Calculated properties

PET-OMat-S (machine-learned potential) gives LuInSe₂ (space group R3̄m) a volume of 27.9 Å³/atom.

r2SCAN gives Zr2Tl (space group I4/mmm) a lowest optical phonon at the zone centre (negative if imaginary) of 117.1 cm⁻¹.

PBEsol+SOC gives HfPd₅ (space group Cmmm) a density of states within about 0.2 eV of the Fermi level of 0.459 states/eV per atom.

HSE06 predicts that Cs2BaCd2O4 (space group C2/m) has a lattice constant a of 13.73 Å, a lattice constant b of 3.983 Å, a lattice constant c of 9.933 Å, a density of 5.609 g/cm³, a mean distance to the nearest neighbour of 2.390 Å and a β of the conventional cell of 131.0 °.